[OFR2] Cd3HgS2Te2 (No. 156): enthalpy of formation = -0.46 eV/atom
[r2SCAN meta-GGA] MgZnSe2 (No. 31): lowest zone-center optical phonon frequency (negative if imaginary) = 51.03 1/cm
[LAK] CrCo3 (No. 221): DOS within ~0.2 eV of E_F = 1.367 states/eV per atom, Fermi velocity averaged over the Fermi surface = 2.188 10⁵ m/s
[PET-OMat-S (machine-learned potential)] BaSnS3 (No. 167): enthalpy of formation = -1.01 eV/atom